Calculated properties

When PdCd in Pm-3m is calculated with MVS (remark: doubtful), the Fermi velocity averaged over the Fermi surface is 8.290 10⁵ m/s.

When Rh2CuAl in P2/m, No. 10 is calculated with OFR2 (remark: doubtful), the Fermi velocity averaged over the Fermi surface is 4.174 10⁵ m/s.

When L12 VPd3 (under biaxial strain of +1% in the (001) plane, other dimensions fixed) is calculated with GGA-PBEsol (remark: doubtful), the Fermi velocity averaged over the Fermi surface is 2.084 10⁵ m/s.

When YGa2Sb in P4/mmm, No. 123 is calculated with r2SCAN meta-GGA (remark: doubtful), the Fermi velocity averaged over the Fermi surface is 7.496 10⁵ m/s.